DFT results

## Sc₃SnCN in P3̄m1, #164, oxygen on the nitrogen site, 1 of 6 replaced
r2SCAN results
a-axis length: 3.298 Å
c-axis lattice parameter: 20.17 Å
avg. dopant–NN distance (6 neighbors): 2.294 Å
relative change in mean atomic volume: -0.291 %